DFT results

Hg3Te2S (space group Imm2), temperature: 300, doping: 20; r2SCAN; two-signed thermoelectric power at T = 300 K: 0 μV/K